First-principles data

Within rev-vdW-DF2, SiH2CH2CHCH2 adsorbed on Ni-terminated δ-Ni2Si(100) (axes b < a < c) is found to have a shortest C–Ni bond length between adsorbate and surface of 2.03 Å, a shortest Si–Ni bond length between adsorbate and surface of 2.25 Å, a shortest bond between an Si atom of the adsorbate and an Si atom of the surface of 2.84 Å, a shortest H–Ni bond length between adsorbate and surface of 1.64 Å, a longest C-C bond length in the adsorbate of 1.51 Å and a d(C–Si) in the adsorbate of 1.91 Å.

Within rev-vdW-DF2, AlH$_2$(N(CH$_3$)$_2$)* → AlH(N(CH$_3$)$_2$)* + H* on W(110) is found to have a TS Al···H distance (bond cleavage) of 2.00 Å, a rigid-slab imaginary frequency at the first-order saddle point, given as a positive number of 398 1/cm, a transition-state net Bader charge of the adsorbate of -0.20 e and a ΔZPE‡ (forward) of -0.03 eV.

A Hf atom (in C6H15HfN2; bonded to 2 N and C, and to 2 O of the surface) of the adsorbed product of the step O-Hf(NEtMe)3* → O-Hf(NEtMe)(NMeCHMe)* + HNEtMe (earlier: Hf(NEtMe)4 binds at O-H and loses NEtMe as HNEtMe) on low-cristobalite SiO$_2$ (101) facet terminated by single silanols at 4.9/nm² (coverage = 0.61/nm2) was studied in r²SCAN ΔSCF on r²SCAN+rVV10 geometries (remark: its lab check passed, but had no case like this; its calibration, in a metal, may not carry over; the product may have lower forms; less sure for a transition metal in a compound), where its E$_B$(Hf 4f7/2) (adsorbate-free surface E$_{vac}$ = 0, calibrated to one experimental line) equals 20.86 eV.

Interstitial H in WO3 [P21/c] was studied in hybrid DFT (HSE06), where its d$_{NN}$(H–O) at q = +1 equals 0.97 Å and its d$_{NN}$(H–O) at q = 0 equals 0.98 Å.

gaseous Hf(NH2)(NMe2) (name: amido(dimethylamido)hafnium) was studied in ωB97X-D3(BJ), where its zero-point energy equals 2.884 eV.

B on Sb's site in orthorhombic Sb2Se3 [Pnma] (on the 4c site with 6 Se neighbours at a mean 2.95 Å, with the pure elements as reservoirs) was studied in hybrid DFT (HSE06) (remark: a lower state may be missing; not checked against measurements), where its formation energy (charge -2, Fermi level at VBM) equals 3.66 eV.

Within r²SCAN+rVV10, a surface Ti atom (bonded to 5 N, and to Cl of the adsorbate; level with the adsorbate-free surface's top heavy atom; one of 4 alike) beside intact adsorbed TiCl4 on TiN(100) (clean surface) (coverage = 0.86/nm2) is found to have a distance from Ti to its nearest bonded N neighbour of 2.07 Å, a maximum Ti–N bond length of 2.19 Å and a Ti(surface)-Cl(adsorbate) bond distance of 2.50 Å.

Within optB88-vdW//rev-vdW-DF2, Co(CH$_2$CHCH)(CO)$_3$* dissociation into Co(CO)$_3$* and CH$_2$CHCH* on the Al/Co-terminated CoAl(110) surface (remark: the same calculation in rev-vdW-DF2 missed its lab check; the program warned about an electronic state) is found to have an E$_a$ from the adsorbed reactant of 0.04 eV.

Within RPBE//rev-vdW-DF2, the splitting of an adsorbed CHCCHC molecule into 2 CHC adspecies on Ir(211) (remark: not checked against measurements) is found to have a reaction energy at infinite separation of the adsorbed species of -0.95 eV.

Within PBEsol on rescaled r²SCAN geometries, a suspended 0.99 nm diameter [111]-oriented nanowire of cubic Cu [No. 225] (42 atoms/cell) (remark: this method missed its lab check on elements' work functions) is found to have a workfunction ϕ of 4.38 eV.

An O atom (bonded to 2 In and 2 Zn at 1.93 to 2.20 Å) in amorphous In-Ga-Zn-O (In:Ga:Zn = 4:2:3) (pristine structure from quench run 6) was studied in HSE06 on r²SCAN geometries (remark: such values missed their lab check; a learned potential made the glass), where its ¹⁷O QCC (C_Q) equals -1.23 MHz.

the gas-phase reaction Sb(OMe)3 + NH3 → Sb(NH2)(OMe)2 + MeOH was studied in ωB97M-V//PBE0-D3(BJ) (remark: not checked against measurements; the barrier from the reactants' complex may be much higher), where its ΔH^‡ at 298 K for one step, referenced to isolated reactants equals 52.5 kJ/mol, its single-step activation free energy from separated reactants at 298 K and 1 bar equals 100 kJ/mol, its single-step activation free energy from separated reactants at 500 K and 1 bar equals 133 kJ/mol and its single-step activation free energy from separated reactants at 700 K and 1 bar equals 165 kJ/mol.

A Zn atom (bonded to 5 O; 3.84 Å from the defect) at an O vacancy holding two H (charge +2; as one H on metal and a hydroxyl; the missing O was bonded to 2 Ga and 1 Zn; nearest metals Ga at 1.8 Å, Zn at 1.9 Å, Ga at 2.0 Å, Ga at 3.2 Å and Ga at 3.4 Å) in amorphous In-Ga-Zn oxide (In:Ga:Zn = 1:1:4) was studied in HSE06 on r²SCAN geometries (remark: such values missed their lab check; a learned potential made the glass; the sign means little, as η is near 1), where its ⁶⁷Zn quadrupolar coupling constant C_Q equals -29.9 MHz.

a (001) superlattice of rutile TiO2 and ZrO2 (2 and 1 cation planes in turn, stress-free, space group Cmcm, the ideal rutile cell's axes a ≤ b, single domain at 0 K and fixed strain) was studied in DFT-LDA (remark: the same calculation in r2SCAN+rVV10 missed its lab check; the rutile cell can't hold a distortion that may lower it; undoped rutile TiO2 comes out much too soft), where its smallest principal static dielectric constant ε$_s$,min equals 101, its middle principal value of the diagonalised static permittivity tensor equals 215 and its static relative permittivity ε$_r$ (maximum principal value) equals 235.

Within DD-PBE0, an interstitial N$_2$ molecule in a-InGaZnO of composition In:Ga:Zn = 5:1:3 (at the edge of a void, where it stays intact as N$_2$ at net charge 0, one N attached to Zn at 2.24 Å and the other with no metal neighbor, electron chemical potential at the CBM, N$_2$ gas reservoir) (remark: a learned potential made the glass; not checked against measurements; without dispersion; one site in one model) is found to have a formation energy at charge 0 of 1.82 eV.

Within LC-ωPBE-D3(BJ)/SMD//B3LYP-D4, the aqueous cleavage of the Si-Si bond of Si(SiH3)F2-SiH3 (a cluster model of silicon) by HF with H3O⁺ (3 further explicit waters, etchant at 1 mol/L, its parts already together, associative path) (remark: this method missed its lab check; the change with temperature is unreliable) is found to have a common logarithm of the transition-state theory (TST) rate per bond per second with 1 molar pre-associated etchant at 80 °C of -7.2.